a-InGaZnO4 at a low density of 4.75 g/cm³, O atom (bonded to 2 In, 1 Ga and 1 Zn; 2.84 Å from the defect) at an O vacancy holding one H (charge +1; as H on metal; the missing O was bonded to 2 In, 1 Ga and 1 Zn; nearest metals Zn at 2.1 Å, Ga at 2.2 Å, In at 2.6 Å, In at 2.7 Å and Ga at 3.3 Å); r2SCAN meta-GGA (remark: not checked against measurements; a learned potential made the glass; without the cell's charged background, about 0.2 eV higher per unit of positive charge; with the core hole its sign may differ); initial-state O 1s binding-energy shift (relative to its element's mean in the defect-free film): 0.09 eV; initial-state O 1s binding-energy shift (relative to the same atom without the defect): 0.12 eV